DFT results

## Y2MgZr3N6 in C2/m
r2SCAN results
nearest neighbours (Zr–N): 2.21 Å
nearest neighbours (Mg–N): 2.34 Å
nearest neighbours (Y–N): 2.36 Å

## Sc2S2ICl in Pmm2
r2SCAN+rVV10 results
nearest neighbours (Sc–Cl): 2.52 Å
nearest neighbours (Sc–S): 2.56 Å
nearest neighbours (Sc–I): 2.85 Å

## V5Si2As in I4/mcm
r2SCAN results
nearest neighbours (Si–Si): 2.33 Å
nearest neighbours (V–Si): 2.41 Å
nearest neighbours (V–As): 2.56 Å

## Rb2KAg3P2 in R-3m
r2SCAN+rVV10 results
nearest neighbours (Ag–P): 2.45 Å
nearest neighbours (Rb–P): 3.32 Å
nearest neighbours (Rb–K): 3.81 Å

## LiNiAlF6 in P42nm
r2SCAN+U results
nearest neighbours (Al–F): 1.81 Å
nearest neighbours (Li–F): 1.99 Å
nearest neighbours (Ni–F): 1.99 Å

## TaZn12 in I4/mmm
r2SCAN results
nearest neighbours (Zn–Zn): 2.50 Å
nearest neighbours (Ta–Zn): 2.96 Å

## BaAg in Pm-3m
r2SCAN results
nearest neighbours (Ba–Ag): 3.53 Å

## PuWB3 in P21/m
r2SCAN results
nearest neighbours (B–B): 1.80 Å
nearest neighbours (W–B): 2.30 Å
nearest neighbours (Pu–B): 2.66 Å

## ScAu in P21/m
r2SCAN results
nearest neighbours (Sc–Au): 2.83 Å

## RbAgZnSe2 in Cmme
r2SCAN+rVV10 results
nearest neighbours (Ag–Se): 2.48 Å
nearest neighbours (Zn–Se): 2.49 Å
nearest neighbours (Rb–Se): 3.56 Å

## PdPt2Cu in P4/mmm
r2SCAN results
nearest neighbours (Pt–Cu): 2.64 Å
nearest neighbours (Pd–Pd): 2.74 Å

## TlCrBr4 in C2/c
r2SCAN+U+rVV10 results
nearest neighbours (Cr–Br): 2.47 Å
nearest neighbours (Tl–Br): 3.21 Å

## TaNb2Pd8 in C2/m
r2SCAN results
nearest neighbours (Nb–Pd): 2.68 Å
nearest neighbours (Pd–Pd): 2.76 Å
nearest neighbours (Ta–Pd): 2.76 Å

## La2MgN in Imma
r2SCAN+rVV10 results
nearest neighbours (La–N): 2.28 Å
nearest neighbours (Mg–Mg): 3.02 Å

## BaSi2O4(OH)2·2H2O in P21/c
r2SCAN results
nearest neighbours (H–O): 0.97 Å
nearest neighbours (Si–O): 1.58 Å
nearest neighbours (Ba–O): 2.74 Å

## Sr2Au6Al in Fm-3m
r2SCAN results
nearest neighbours (Au–Al): 2.56 Å
nearest neighbours (Sr–Au): 3.29 Å

## CoRh12Ir3 in P4/mmm
r2SCAN results
nearest neighbours (Co–Rh): 2.66 Å
nearest neighbours (Rh–Rh): 2.66 Å
nearest neighbours (Rh–Ir): 2.68 Å

## C4H6N2O in C2/c
r2SCAN+rVV10 results
nearest neighbours (H–O): 1.00 Å
nearest neighbours (H–N): 1.03 Å
nearest neighbours (C–H): 1.08 Å
nearest neighbours (C–N): 1.32 Å
nearest neighbours (C–C): 1.37 Å

## C12H10Br6CuN2O2 in P21/c
r2SCAN+rVV10 results
nearest neighbours (N–H): 1.02 Å
nearest neighbours (H–C): 1.08 Å
nearest neighbours (C–O): 1.30 Å
nearest neighbours (C–C): 1.38 Å
nearest neighbours (C–Br): 1.90 Å
nearest neighbours (Cu–O): 1.96 Å

## Fr2VTeSe2 in C2/m
r2SCAN+rVV10 results
nearest neighbours (V–Se): 2.27 Å
nearest neighbours (V–Te): 2.51 Å
nearest neighbours (Fr–Se): 3.67 Å

## MnSbF2 in R-3m
r2SCAN+U+rVV10 results
nearest neighbours (Mn–F): 2.11 Å
nearest neighbours (Sb–Sb): 3.22 Å

## BaYCrO4 in Pnma
r2SCAN+U results
nearest neighbours (Cr–O): 1.87 Å
nearest neighbours (Y–O): 2.24 Å
nearest neighbours (Ba–O): 2.65 Å

## Ca2Ag in Pnma
r2SCAN results
nearest neighbours (Ag–Ag): 2.84 Å
nearest neighbours (Ca–Ag): 3.08 Å

## KCuF3 in P4/mbm
r2SCAN results
nearest neighbours (Cu–F): 1.89 Å
nearest neighbours (K–F): 2.84 Å

## Cs4CeF7 in C2/m
r2SCAN+U results
nearest neighbours (Ce–F): 2.26 Å
nearest neighbours (Cs–F): 2.87 Å

## TiRhIn in P-62m
r2SCAN results
nearest neighbours (Rh–In): 2.67 Å
nearest neighbours (Ti–Rh): 2.82 Å

## CaYPd2Ga2 in P-3m1
r2SCAN results
nearest neighbours (Pd–Ga): 2.55 Å
nearest neighbours (Y–Pd): 3.04 Å
nearest neighbours (Ca–Ga): 3.21 Å

## Cr3Se2S2 in C2/m
r2SCAN results
nearest neighbours (Cr–S): 2.47 Å
nearest neighbours (Cr–Se): 2.48 Å

## ZnIn2S4 in P2/m
r2SCAN+rVV10 results
nearest neighbours (Zn–S): 2.32 Å
nearest neighbours (In–S): 2.42 Å

## C5H5N5O2 in P-1
r2SCAN+rVV10 results
nearest neighbours (C–H): 1.08 Å
nearest neighbours (N–N): 1.13 Å
nearest neighbours (O–N): 1.25 Å
nearest neighbours (C–N): 1.30 Å

## Tl3(SO4)F in P-43m
r2SCAN results
nearest neighbours (S–O): 1.49 Å
nearest neighbours (Tl–F): 2.79 Å

## LiTl2AsBr6 in R-3
r2SCAN+rVV10 results
nearest neighbours (As–Br): 2.64 Å
nearest neighbours (Li–Br): 2.69 Å
nearest neighbours (Tl–Br): 3.30 Å